- 6-atom Ag cluster on the bare TiC(100) surface, minimum-energy surface-parallel geometry: r2SCAN+rVV10 shortest Ag-Ag distance within the cluster 2.65 Å, shortest distance to a surface C atom 2.20 Å, net Bader charge on the cluster 0.12 e, net Hirshfeld spin moment on the cluster 0.0 μB, adhesion energy against the free cluster frozen in this shape (positive if bound) 6.67 eV
- Ge-I, substitutional Mg dopant (Mg_Ge), q = -2, without phonon-carrier scattering: PBEsol (partly with r2SCAN force constants) + T-matrix and Boltzmann transport (remark: the same calculation in r2SCAN missed its lab check on dopants that give free carriers; the host's gap nearly or wholly closes in this functional; sensitive to a small gap between the defect's levels) lattice thermal conductivity at 300 K (1e17 defects/cm³) 49.8 W/(m K), lattice thermal conductivity at 300 K (1e18 defects/cm³) 48.9 W/(m K), lattice thermal conductivity at 300 K (1e19 defects/cm³) 43.2 W/(m K), lattice thermal conductivity at 300 K (1e20 defects/cm³) 28.0 W/(m K), lattice thermal conductivity at 300 K (1e21 defects/cm³) 11.8 W/(m K)